HSE06 hybrid DFT gives Ge3Hg3Se5Te (C2/m) an electronic DOS in a window of about ±0.4 eV centered on the Fermi energy of 0.177 states/eV per atom.

DFT (PBEsol) predicts that Ba2NiI (P21/m) (on the lattice of Sr2NiI) has a mean nearest-neighbor separation of 3.001 Å and an average distance from the Ba site to its first coordination shell of 3.172 Å.

PET-OMat-S (machine-learned potential) gives Cu2Co3In3 (P-62m) (remark: without LO-TO splitting) an ω_max(Γ) of 235 cm^-1.

DFT (PBEsol) predicts that Pb2MgSbBi (Cmc21) has a mean atomic volume of 30.3 Å³/atom.